Within DFT (r2SCAN), LiH (space group P6₃/mmc) is found to have a formation energy ΔE_cp relative to the most competing phases of 23 meV/atom.